DFT results

HSE06-D3(BJ)//r2SCAN+rVV10 predicts that the reaction In* + 3 F* + 2 N2H4(g) → In vacancy + InF3(N2H4)2(g) at a top In atom (originally bonded to 3 O and 3 F) on fluorinated (111) facet of bixbyite In₂O₃ carrying 3.4 F per square nanometre (cell area 1.78 nm²) (remark: not checked against measurements) has an energy change of the overall reaction per etched atom of 3.43 eV.

rev-vdW-DF2//r2SCAN+rVV10 predicts that the etch reaction 1/2 Y2O3(s) + 3 HCl(g) + 2 N2H4(g) → YCl3(N2H4)2(g) + 1.5 H2O(g) of crystalline Y₂O₃ (space group Ia-3) (remark: only r2SCAN+rVV10 has a lab check's verdict) has an energy change of the overall reaction per etched atom of -1.61 eV.

RPBE//r2SCAN+rVV10 predicts that the etch reaction CrF3(s) + Hhfac(g) → CrF2(hfac)(g) + HF(g) of crystalline CrF₃ (space group R-3c) (remark: only r2SCAN+rVV10 has a lab check's verdict) has an energy change of the overall reaction per etched atom of 1.45 eV.

HSE06-D3(BJ)//r2SCAN+rVV10 predicts that the reaction Ni* + 2 Cl* + en(g) → NiCl2(en)(g) (en = ethylenediamine) at the added Ni atom (originally bonded to 4 Cl) on (101̄4) surface of NiCl₂ with one extra NiCl₂ unit (cell area 1.44 nm²) (remark: not checked against measurements) has an energy change of the overall reaction per etched atom of -0.83 eV.

r2SCAN+rVV10 predicts that the reaction Hf* + 4 F* + 3 Zn(C2H5)2(g) → Hf vacancy + HfF(C2H5)3(g) + 3 ZnF(C2H5)(g) at a top Hf atom (originally bonded to 6 F) on amorphous-state HfOF₂ (cell area 1.39 nm²) (remark: this method missed its lab check on which materials etch; one site of one small amorphous model) has an energy change of the overall reaction per etched atom of 6.46 eV.

rev-vdW-DF2//r2SCAN+rVV10 predicts that the reaction Cd* + 2 F* + CH3OH(g) → Cd vacancy + CdF(OCH3)(g) + HF(g) at a top Cd atom (originally bonded to 7 F) on CdF₂(111) slab (cell area 1.50 nm²) (remark: r2SCAN+rVV10 missed its lab check on which materials etch) has an energy change of the overall reaction per etched atom of 4.13 eV.

RPBE//r2SCAN+rVV10 gives the reaction Zr* + 4 F* + 3 HI(g) → ZrFI3(g) + 3 HF(g) at the added Zr atom (originally bonded to 6 F) on β-ZrF₄(100) decorated with a single ZrF₄ unit (cell area 1.54 nm²) (remark: r2SCAN+rVV10 missed its lab check on which materials etch) an energy change of the overall reaction per etched atom of 0.86 eV.

ωB97M-V//r2SCAN+rVV10 gives the reaction Zn* + 2 F* + Hdmae(g) → Zn vacancy + ZnF(dmae)(g) + HF(g) (dmae = 2-dimethylaminoethoxide) at a top Zn atom (originally bonded to 5 F) on ZnF2(110) (1.65 nm² cell) (remark: r2SCAN+rVV10 missed its lab check on which materials etch) an energy change of the overall reaction per etched atom of 3.55 eV.

RPBE//r2SCAN+rVV10 gives the etch reaction LaCl3(s) + CH3OH(g) → LaCl2(OCH3)(g) + HCl(g) of crystalline LaCl₃ (space group P63/m) (remark: only r2SCAN+rVV10 has a lab check's verdict) an energy change of the overall reaction per etched atom of 1.90 eV.

rev-vdW-DF2//r2SCAN+rVV10 predicts that the etch reaction CuCl(s) + 2 NH3(g) → CuCl(NH3)2(g) of crystalline CuCl (space group F-43m) (remark: only r2SCAN+rVV10 has a lab check's verdict) has an energy change of the overall reaction per etched atom of 0.13 eV.

rev-vdW-DF2//r2SCAN+rVV10 predicts that the reaction Ga* + 3 F* + 3 CF3COOH(g) → Ga vacancy + Ga(CF3COO)3(g) + 3 HF(g) at a top Ga atom (originally bonded to 5 F) on GaF₃(011̄2), fivefold site (cell area 2.01 nm²) (remark: r2SCAN+rVV10 missed its lab check on which materials etch) has an energy change of the overall reaction per etched atom of 3.37 eV.

rev-vdW-DF2//r2SCAN+rVV10 gives the etch reaction Fe(s) + 2 HCl(g) + 2 N2H4(g) → FeCl2(N2H4)2(g) + H2(g) of bulk Fe (space group Im-3m) (remark: only r2SCAN+rVV10 has a lab check's verdict) an energy change of the overall reaction per etched atom of -1.25 eV.

rev-vdW-DF2//r2SCAN+rVV10 predicts that the reaction Al* + 3 F* + PMe3(g) → Al vacancy + AlF3(PMe3)(g) at a top Al atom (originally bonded to 6 F) on α-AlF₃(011̄2) at the hexacoordinated surface site (cell area 1.92 nm²) (remark: not checked against measurements) has an energy change of the overall reaction per etched atom of 3.31 eV.

HSE06-D3(BJ)//r2SCAN+rVV10 gives the reaction Hf* + 4 F* + 4 SiCl4(g) → Hf vacancy + HfCl4(g) + 4 SiFCl3(g) at a top Hf atom (originally bonded to 6 F; already out on the surface, 6.3 Å from its lattice site) on fluorinated monoclinic HfO2(-111), with 18.3 F per nm² (in a rebuilt form of the surface, 1.31 nm² cell) (remark: r2SCAN+rVV10 missed its lab check on which materials etch; the surface has many rebuilt forms, and lower ones may exist; the surface is metastable, as it has a lower form) an energy change of the overall reaction per etched atom of 1.22 eV.

ωB97M-V//r2SCAN+rVV10 predicts that the reaction Sn* + 4 F* + PEt3(g) → Sn vacancy + SnF4(PEt3)(g) at a top Sn atom (originally bonded to 6 F) on SnF₄(001) slab (cell area 1.65 nm²) (remark: not checked against measurements) has an energy change of the overall reaction per etched atom of 2.76 eV.

r2SCAN+rVV10 gives the reaction La* + 3 F* + CF3COOH(g) → La vacancy + LaF2(CF3COO)(g) + HF(g) at a top La atom (originally bonded to 9 F) on LaF3(0001) (1.33 nm² cell) (remark: this method missed its lab check on which materials etch) an energy change of the overall reaction per etched atom of 6.04 eV.

RPBE//r2SCAN+rVV10 gives the reaction Sr* + 2 F* + 2 PMe3(g) → Sr vacancy + SrF2(PMe3)2(g) at a top Sr atom (originally bonded to 7 F) on SrF₂(111) slab (cell area 1.29 nm²) (remark: not checked against measurements) an energy change of the overall reaction per etched atom of 4.08 eV.

HSE06-D3(BJ)//r2SCAN+rVV10 predicts that the reaction Zr* + 4 F* + CH3COOH(g) → ZrF3(CH3COO)(g) + HF(g) at the added Zr atom (originally bonded to 6 F) on β-ZrF4(100) with one added ZrF4 unit (1.54 nm² cell) (remark: r2SCAN+rVV10 missed its lab check on which materials etch) has an energy change of the overall reaction per etched atom of 1.75 eV.

HSE06-D3(BJ)//r2SCAN+rVV10 gives the reaction Sn* + 4 F* + 2 H(Me2amd)(g) → Sn vacancy + SnF2(Me2amd)2(g) + 2 HF(g) (Me2amd = N,N'-dimethylacetamidinate) at a top Sn atom (originally bonded to 5 O and 1 F) on fluorinated rutile SnO₂(110) slab with 9.3 surface F per nm² (cell area 1.29 nm²) (remark: r2SCAN+rVV10 missed its lab check on which materials etch; sensitive to the slab's thickness) an energy change of the overall reaction per etched atom of 4.91 eV.

HSE06-D3(BJ)//r2SCAN+rVV10 predicts that the reaction Al* + 3 F* + SiCl4(g) → Al vacancy + AlF2Cl(g) + SiFCl3(g) at a top Al atom (originally bonded to 3 F and 3 O) on fluorine-passivated α-Al₂O₃(0001) with 10.2 fluorine atoms per nm² (on a reconstructed surface, cell area 1.37 nm²) (remark: r2SCAN+rVV10 missed its lab check on which materials etch; the surface has many rebuilt forms, and lower ones may exist) has an energy change of the overall reaction per etched atom of 4.28 eV.

RPBE//r2SCAN+rVV10 predicts that the reaction Hf* + 4 F* + Si(CH3)3(OCH3)(g) → Hf vacancy + HfF3(OCH3)(g) + SiF(CH3)3(g) at a top Hf atom (originally bonded to 6 F) on HfF₄(1̄11) slab (cell area 1.78 nm²) (remark: r2SCAN+rVV10 missed its lab check on which materials etch) has an energy change of the overall reaction per etched atom of 0.96 eV.

r2SCAN+rVV10 predicts that the reaction Ni* + 2 F* + 2 HCOOH(g) → Ni vacancy + Ni(HCOO)2(g) + 2 HF(g) at a top Ni atom (originally bonded to 5 F) on NiF₂(110) slab (cell area 1.20 nm²) (remark: this method missed its lab check on which materials etch; another spin state is close in energy) has an energy change of the overall reaction per etched atom of 4.83 eV.

RPBE//r2SCAN+rVV10 gives the etch reaction MgCl2(s) + 2 PF3(g) → MgCl2(PF3)2(g) of crystalline MgCl₂ (space group R-3m) (remark: only r2SCAN+rVV10 has a lab check's verdict) an energy change of the overall reaction per etched atom of 1.40 eV.

ωB97M-V//r2SCAN+rVV10 predicts that the reaction Ba* + 2 F* + 2 C2H6(g) → Ba vacancy + Ba(C2H5)2(g) + 2 HF(g) at a top Ba atom (originally bonded to 7 F) on BaF₂(111) slab (cell area 1.48 nm²) (remark: r2SCAN+rVV10 missed its lab check on which materials etch) has an energy change of the overall reaction per etched atom of 12.03 eV.